Calculated properties

one-shot HSE06 on r2SCAN+rVV10 orbitals and geometries gives a freestanding (111)-oriented ZrO₂ thin film 5 cation layers thick, cut from the ferroelectric orthorhombic Pca2_1 phase (polar axis [001], H₂O-covered surfaces (4 H₂O/46 Å² each)) (remark: not checked against measurements; some molecules are loosely bound and turn easily; sensitive to the arrangement of H; the k-mesh can miss a band edge) an IE of the P⁻ face of 6.53 eV and an EA of the negatively polarized surface of 2.06 eV.

harmonic transition-state theory on rev-vdW-DF2 gives HCOOH* → HCOO* + H* on acac-precovered Rh(211) (1.7 acac/nm²) (1.78 nm² cell, acac: acetylacetonate) (remark: this method missed its lab check on clean surfaces' barriers) a 200 °C forward rate constant, log10(k/s⁻¹) of 11.5, a 300 °C forward rate constant, log10(k/s⁻¹) of 11.7, a 400 °C forward rate constant, log10(k/s⁻¹) of 11.9 and a common logarithm of the rate constant of the back reaction in s⁻¹ per site, at 300 °C and unit coverages of 3.4.

DFT-r2SCAN predicts that one impact of a neutral 25 eV H atom on H/Si(100)-(2×1) (two H per dimer, one on each atom) (normal incidence, aimed 0.1 Å from the highest Si atom, on a line passing 0.58 Å from an H 1.4 Å above the top and 0.10 Å from an Si at the top, slab at 0 K, at the moment of greatest force on the projectile) (remark: not checked against measurements; the pseudopotentials make the closest collision's repulsion too low; one trajectory, not a mean) has a potential energy U, with U = 0 for the slab at rest and the projectile infinitely far away of 20.74 eV.

PBE0-D3(BJ) on r2SCAN+rVV10 geometries gives one Kr atom in amorphous-phase Al₃O₃N (at one cell's bottleneck, in a ring of 5 Al, 3 N and 2 O atoms, centred 1.85 Å from the nearest atom of the undisturbed glass, closest contact Kr to Al 2.33 Å) (remark: not checked against measurements; a learned potential made the glass; bonds of the glass change; a lower path may be missing) a gas permeation barrier, taken as the maximum insertion energy along the easiest path through the glass with respect to the free gas of 7.43 eV and an overall diffusion barrier along the optimal minimum-energy path (MEP) through the glass, referenced to the lowest-energy site of 4.78 eV.

DFT-HSE06 gives Re substituting for Al (Re_Al) in α-aluminum oxide (space group R3̄c, #167) (spin state with total moment 3 μB for defect charge +1 and 2 μB for defect charge 0) (remark: such values missed their lab check) an emission FWHM at 0 K for electron capture in charge state +1 of 0.72 eV and a full width at half maximum of the emission band at 0 K for hole capture at charge 0 of 0.73 eV.

r2SCAN+rVV10 predicts that a Pt atom (bonded to 4 C, and to 4 Mo of the surface) of intact adsorbed Pt(MeCp)Me3 on pristine Mo(110) (surface coverage 0.89 nm⁻²) (remark: partly dissociated, with a bond stretched by over 18%) has a smallest bonded Pt–C distance of 2.10 Å, a d_max(Pt–C) of 2.29 Å, a shortest adsorbate–surface Pt–Mo distance of 2.64 Å, a d_max(Pt–Mo_surf) of 2.99 Å and a z coordinate relative to the highest non-hydrogen atom of the slab without adsorbate of 2.2 Å.

HSE06 on r2SCAN geometries predicts that an O atom (bonded to 2 Ga and 1 Zn; 2.90 Å from the defect) at interstitial H (charge +1; as a hydroxyl; nearest metals Ga at 2.4 Å, Zn at 2.5 Å, Ga at 3.0 Å, Ga at 3.1 Å and Ga at 3.2 Å) in Ga-Zn-O in the amorphous phase (Ga:Zn at. ratio 5:1) (remark: such values missed their lab check; a learned potential made the glass) has a ¹⁷O quadrupole coupling C_Q (eQV_zz/h) of 5.67 MHz.

DFT-r2SCAN predicts that an extra Li atom in amorphous Ru46W28N26 (relaxed from the largest voids, mean over sites) (remark: a learned potential made the glass) has a Bader partial charge of lithium at rest, not at the saddle point of 0.86 e, a Bader atomic volume of Li in the relaxed resting position of 2.9 Å³, a μ(Li) at the equilibrium site of 0 μB and a distance from Li to its nearest neighbor at rest of 2.05 Å.

RPBE on r2SCAN+rVV10 geometries gives a Pca2_1 Hf₀.₅Zr₀.₅O₂(001) ferroelectric capacitor with Si-terminated CoSi₂(001) electrodes under short-circuit boundary conditions (thickness 8 cation planes, ordered alloy, CoSi₂ (fluorite structure) strained to the film, abrupt single-domain model, P relative to cubic fluorite) (remark: the same calculation in r2SCAN+rVV10 missed its lab check; the electrode is strained by up to 5.1%; includes any change in the interface's bonding) a Φn(P away from electrode) − Φn(P toward electrode) of 0.02 eV.

DD-PBE0 on HSE06 geometries gives Sc on Ga's site next to a vacancy of N in wurtzite GaN (space group P63mc) (charge +2, spin 1/2, about Cs symmetry, nucleus: Ga with 3 N at 1.88 to 1.89 Å, 3.35 Å from the atom with the most spin) a ⁶⁹Ga quadrupolar coupling constant CQ of 91.2 MHz and a local spin population from Voronoi analysis of 0.117 electrons.

rev-vdW-DF2 predicts that the reaction Ru(Me-amd)2(CO)2* → Ru(CH3NC(CH3)NCH2)(Me-amd)(CO)2* + H* on Ru(10-15) precovered with 5.9 CH3 per nm² (1.69 nm² cell, Me-amd: N,N'-dimethylacetamidinate) (remark: the layer rearranges into a higher form than its reference, and a lower one may exist; the search may have missed a lower arrangement of the layer) has a length of the breaking C-H bond in the transition state of 1.57 Å, a magnitude of the TS imaginary frequency with the slab atoms held fixed of 1030 cm^-1, a Q_ads^TS (Bader, net) of -1.07 e and a ZPE correction to the forward barrier of -0.16 eV.

DFT-r2SCAN gives Os substituting for In (Os_In) in cubic indium phosphide (space group F4̄3m, #216) (spin state with total moment 0 μB for defect charge +1 and 1 μB for defect charge 0) (remark: such barriers missed their lab check, and real ones can be far lower) an electron capture barrier from Marcus theory (initial charge state +1) of 0.01 eV, a classical activation energy for hole capture at charge 0, from the CC diagram of 0.85 eV and a Marcus barrier for valence-band hole capture by the 0 charge state of 0.77 eV.

collision-limit rate theory on CCSD(T)//ωB97X-D3(BJ) gives the gas-phase proton-transfer reaction AlF₃ + CH₃SH → Al(CH₃S)F₂ + HF (remark: the same calculation in ωB97M-V missed its lab check on rates; no saddle was found, and the real rate may be far lower) a log10 of an upper bound on the high-pressure-limit rate coefficient in cm³ molecule⁻¹ s⁻¹ at 100 °C of -20.1, a log10 of an upper bound on the high-pressure-limit rate coefficient in cm³ molecule⁻¹ s⁻¹ at 200 °C of -17.9, a log10 of an upper bound on the high-pressure-limit rate coefficient in cm³ molecule⁻¹ s⁻¹ at 300 °C of -16.4 and a log10 of an upper bound on the high-pressure-limit rate coefficient in cm³ molecule⁻¹ s⁻¹ at 400 °C of -15.4.

DFT-r2SCAN gives Cl at the Σ11 (113)[1-10] symmetric tilt grain boundary in bcc W (most stable interstitial site, one solute atom per 1.00 nm²) (remark: this method missed its lab check) a solute binding energy relative to a substitutional site in bulk W, negative if bound of -3.28 eV.

DFT-HSE06 predicts that near-interface N_O in an a-HfO₂/a-In₃GaZn₂O₈ stack (distance to interface 1 = 0.5 Å, in a-HfO₂, nearest neighbors 2 × Hf, 1 × In, 1 × Zn) (remark: one site in one model; shallow levels aren't counted; includes a wider rearrangement of the stack; a more oxidized form may be more stable) has an energetically favored charge state with the Fermi level at the top of the valence band of amorphous In₃GaZn₂O₈ of 5 e and a stable charge state at the CBM of amorphous In₃GaZn₂O₈ of -1 e.

RPBE gives tungsten at the coincidence interface joining Ru(0001) to β-Si₃N₄(0001) (one solute atom per 1.58 nm², with Si₃N₄ strained 2.6% and 2.6% to fit a 25:3 surface-cell match at 30° rotation) (remark: the same calculation in r2SCAN missed its lab check; an idealized interface, with no sites tried inside the Si3N4; the fracture surfaces are metastable; includes a transfer of charge that parted faces wouldn't have) a Rice-Wang embrittlement energy per solute atom, signed negative for embrittlers and positive for cohesion enhancers, solute ending up on the Si₃N₄ fracture surface of 2.64 eV.

r2SCAN with semicore states predicts that an In atom (bonded to 6 O at 2.12 to 2.37 Å) in In-Ga-O in the amorphous phase (In:Ga at. ratio 3:1) (defect-free, melt-quenched sample 8) (remark: such values missed their lab check, which had only other elements; a learned potential made the glass) has a ¹¹⁵In nuclear quadrupole coupling constant (C_Q) of -145 MHz.

DFT-r2SCAN predicts that an In atom (bonded to 5 O; 3.90 Å from the defect) at an O vacancy (charge 0; the missing O was bonded to 2 In and 1 Ga; nearest metals Ga at 1.4 Å, In at 2.1 Å, In at 2.5 Å, Ga at 2.9 Å and Ga at 3.3 Å) in In-Ga-O in the amorphous phase (In:Ga at. ratio 1:2) (remark: not checked against measurements; a learned potential made the glass; with the core hole its sign may differ) has an initial-state chemical shift of the In 1s binding energy from its mean in the defect-free film of 0.10 eV and an initial-state In 1s core-level binding energy shift relative to the same atom in the defect-free structure of 0.21 eV.

DFT-r2SCAN gives 4H-SiC:Mg (P63mc, [Mg] = 1.3×10²¹ cm⁻³, 2.78% of C sites) (periodic array of neutral dopants, site beside 4 Si (quasi-cubic), at the undoped r2SCAN lattice, site symmetry 1, no spin-orbit coupling) (remark: not checked against measurements; another form is close in energy, and other methods may prefer it) a doping-induced shift of the fourth-lowest split conduction-band-edge level of 0.444 eV and a spectral weight of the fourth-lowest level into which the conduction band edge splits of 21 %.

r2SCAN+rVV10 predicts that Y,F-codoped polar orthorhombic Hf₀.₅Zr₀.₅O₂ (Pca2₁) with Y on 3.12% of cation sites and F on 1.56% of anion sites (zero stress, single Zr₁₆Hf₁₅YO₆₃F SQS cell, homogeneous polarization switching with polar and spacer layers interchanged) (remark: this method missed its lab check; another path to the same state is lower; real films switch at far lower fields) has an Ec,int from the path's maximum slope, forward direction of 16.7 MV/cm and an Ec (intrinsic, max. path slope, backward) of 14.7 MV/cm.

r2SCAN+rVV10 predicts that GaEt3 adsorbed on aminated monoclinic HfO2(001), with 3.8 bridging NH2 and 3.8 bridging OH per nm² (molecularly adsorbed at 0.95 per nm²) (remark: the surface is metastable, as it has a lower form) has a minimum Ga-O distance between adsorbate Ga and surface O of 2.12 Å and a largest Ga-C bond length change upon adsorption of 0.047 Å.

DFT-r2SCAN predicts that the 11 O atoms (those within 4 Å of the defect) at interstitial H (charge -1; as H on metal; nearest metals Ga at 1.8 Å, Zn at 1.8 Å, Zn at 2.8 Å, In at 2.9 Å and Ga at 3.1 Å) in amorphous multicomponent oxide with In, Ga and Zn cations in a mole ratio of 1:3:2 (remark: not checked against measurements; a learned potential made the glass; usually not the lowest form at this charge; without the cell's charged background, about 0.2 eV higher per unit of positive charge) has a mean O 1s binding energy shift in the initial-state approximation, relative to the same atoms without the defect of -0.16 eV.

ωB97X-D3(BJ) predicts that the vapor-phase exchange reaction of Ir(CH₂CHCH₂)(CO)₃ with SiH₃N(CH₃)₂ yielding Ir(N(CH₃)₂)(CO)₃ and SiH₃CH₂CHCH₂ has a first reactant's reacting Ir–C bond length of 2.13 Å, a MBO(Ir–C) for the reacting bond in the first reactant of 1.79, an Ir Hirshfeld charge (first reactant) of 0.07 e, a second reactant's reacting Si–N bond length of 1.72 Å, a Mayer bond order of the reacting Si-N bond in the second reactant of 1.11 and a net atomic charge of Si in the second reactant from Hirshfeld analysis of 0.34 e.

PBE0-D3(BJ)//ωB97X-D3(BJ) predicts that the gas-phase dissociative ionization e⁻ + Mn(NH2)(CO)3 → Mn(CO)3⁺ + NH2 + 2 e⁻ (remark: not checked against measurements) has a thermochemical threshold at 0 K of 9.72 eV.

PBE0-D3(BJ) on a saddle from the learned potential OrbMol-v2 gives the gas-phase protolysis Ru(CH3)Cp(CO)2 + HCOOH → Ru(HCOO)Cp(CO)2 + CH4 (remark: not checked against measurements; DFT didn't confirm this saddle) a relative electronic energy of the singlet TS for step 2 of 2 (separated reactants taken as zero) of 112.3 kJ/mol.

RPBE on r2SCAN geometries predicts that vacancy-mediated Ge diffusion in ScAl (space group Pm3̄m, #221) (substitutional on the Al site, paired with V_Al) (remark: not checked against measurements; the whole cell distorts, so it may depend on the cell's size; an upper bound; activation energies built on it missed their lab check) has an Em (3D) of 2.45 eV and an E_saddle,max (solute hops) − E_min (solute–vacancy pair) of 1.86 eV.

DFT-r2SCAN gives RhSi (space group P213) (B20 structure, in shear on (001) along [100], other stresses relaxed) (remark: this method missed its lab check) a theoretical shear strength at the first true-stress peak of 12.7 GPa and a theoretical strength as a fraction of the shear modulus (τth/μ) of 0.124.

DFT-HSE06 gives a Te vacancy defect (Vac_Te) in zinc-blende ZnTe (spin state with total moment 0 μB for defect charge +2 and 1 μB for defect charge +1) (remark: one charge is never the lowest (negative U); such values missed their lab check) a lattice relaxation energy in charge state +2, starting from the relaxed structure of charge state +1 of 0.97 eV and a lattice relaxation energy in charge state +1, starting from the relaxed structure of charge state +2 of 0.60 eV.

ωB97X-D3(BJ) gives the complex of NbHF₄ with GeH₃F formed when NbF₅ and GeH₄ exchange ligands in the gas phase (singlet state) a separation of the germanium and fluorine atoms between which the reaction forms a bond of 1.80 Å and a Mayer bond order of the Ge–F bond formed in the reaction of 0.69.

DFT-r2SCAN predicts that the Σ7 (321)[-111] symmetric tilt grain boundary in fcc Cu (pulled perpendicular to the grain boundary at fixed cross-section and 0 K, 50-site bicrystal cell, 4.4 Å across at minimum, grains 12 Å thick, energy cutoff of 450 eV) has an average transverse stress at the maximum normal stress, tensile positive of 9.8 GPa and an in-plane shear stress on the boundary at peak normal stress of 0.2 GPa.

PBE0-D3(BJ) on r2SCAN+rVV10 geometries gives the reaction Te-O + HF → Te-F + H-O of one molecule with one Te-O bond in amorphous-phase TeO₂ (one site chosen for a low-lying TS, d(Te–O) = 2.13 Å, ∠Te–O–Te = 112°, 4 O on the attacked Te, 2 Te on the leaving O) (remark: a learned potential made the glass) a calculated HOMO–LUMO gap at Γ of the initial molecule-free cell of 4.68 eV.

PBE0-D3(BJ)//ωB97X-D3(BJ) predicts that the gas-phase ligand exchange NiHCl + SiH4 → NiH2 + SiH3Cl (remark: not checked against measurements; the saddle lies below the separated products) has a Δ‡H at 298 K (triplet PES, referenced to separated reactants) of 35.3 kJ/mol.